## BeZnSi2As4 in No. 82, Si antisite on the Be site (Si_Be)
hybrid DFT (HSE06) results
remark: further charges may be stable
trap level E_t − E_v (2+/+): 1.21 eV
trap depth E_c − E_t (2+/+): 0.55 eV
trap level E_t − E_v (+/0): 1.42 eV
trap depth E_c − E_t (+/0): 0.34 eV

## Ni3Cu (0001) in No. 166, Cu termination above Ni
DFT (r2SCAN) results
E_vac − E_F: 4.96 eV

## Pt0.75Ni0.25Te2 in P-3m1, random alloy
r2SCAN+rVV10 results
heat of mixing: 5.4 meV/atom
regular solution parameter Ω: 0.086 eV per shared site
calculated density: 9.41 g/cm³
relative volume of mixing ΔV_mix/V_Vegard: 0.4 %

## Fr2ZrW3O12 in C2, O vacancy, site 4c at 0.13 0.69 0.69
DD-RSH-CAM results
remark: further charges may be stable
trap level E_t − E_v (2+/+): 4.36 eV
trap depth E_c − E_t (2+/+): 1.29 eV
trap level E_t − E_v (+/0): 4.92 eV
trap depth E_c − E_t (+/0): 0.73 eV

## cubic Y2O3 in No. 206, Zr–Zr complex (Zr_Y–Zr_Y)
PBE0 results
E_bind (Zr_Y^+ + Zr_Y^+ → (Zr_Y-Zr_Y)^2+, > 0 is attractive): -0.31 eV
E_bind (Zr_Y^0 + Zr_Y^0 → (Zr_Y-Zr_Y)^0, > 0 is attractive): 0.29 eV
E_bind (Zr_Y^- + Zr_Y^0 → (Zr_Y-Zr_Y)^-, > 0 is attractive): 0.18 eV
E_bind (Zr_Y^- + Zr_Y^- → (Zr_Y-Zr_Y)^2-, > 0 is attractive): -0.08 eV

## K3MnCrO8 in No. 160, P atom occupying a Cr lattice site (P_Cr), at the chemical potentials of the host's decomposition phases
r2SCAN with HSE06 band edges results
remark: further charges may be stable
defect formation enthalpy with the Fermi energy at midgap: 0.69 eV

## MgPdSi (0 0 1) in No. 14, Mg termination above Si and, on the other side, Pd termination above Pd
DFT (r2SCAN) results
mean surface excess energy per unit area: 1.37 J m⁻²
mean tensile surface stress averaged over in-plane directions: 1.2 N/m

## chalcopyrite CdSnP2 in No. 122, Sn antisite on the Cd site (Sn_Cd), growth conditions giving the lowest defect formation energy
r2SCAN+rVV10 with HSE06 band edges results
remark: further charges may be stable
defect formation energy at the valence band maximum (q = +2): -0.72 eV

## Sc5SiS5 in C2/m, (010) surface, ending in Sc5SiS5 over Sc5SiS5
DFT (r2SCAN) results
surface energy γ: 0.63 J m⁻²

## Ag2GeO3 (1 0 0) in No. 36, AgO termination above GeO
DFT (r2SCAN) results
scalar surface stress ½ Tr f (positive if tensile): -1.3 N/m

## Sr2MgUO6 in No. 14, O vacancy (V_O), crystallographic site 4e, x/a = 0.18, y/b = 0.21, z/c = 0.46
r2SCAN with HSE06 band edges results
remark: further charges may be stable
ZPL (h⁺ capture at q = +1): 2.42 eV
E_rel (h⁺ capture at q = +1): 0.86 eV
avg. phonon energy (h⁺ capture at q = +1): 71 meV
lower bound on the electron–phonon coupling strength (Huang–Rhys S) for hole capture at defect charge +1: 12.2
classical activation barrier to radiationless hole capture at a centre of charge +1: 0.70 eV
vertical emission energy for radiative hole capture by the +1 state: 1.56 eV

## Ba4Ta2O9 in P63/m, F on O's site, site 6h at 0.47 0.05 0.25
r2SCAN with HSE06 band edges results
PL band width W(300 K) for hole capture by the 0 state: 0.76 eV